{"formula": "parallel bilayer of GaSe-type AlS on HfS2 midway between AbC AbbA and AbC BccB stacking", "case": "sites lettered from the bottom, anions in capitals, strained to a common lattice", "xc": "HSE06-D3(BJ) on r2SCAN+rVV10 geometries", "remark": "not checked against measurements; sensitive to the layer spacing, which this method didn't relax", "energy relative to AbC AbbA stacking [meV per unit cell]": 24.92}
{"formula": "wurtzite ZnO", "sg": "P63mc", "case": "Si on O's site, in the growth that favours it most, with chemical potentials relative to the elements of -2.73 eV for Si and -3.28 eV for O", "xc": "r2SCAN with HSE06 band edges + a hydrogenic model with r2SCAN's band mass", "remark": "not checked against measurements", "formation energy (charge +1, Fermi level at VBM) [eV]": 3.03}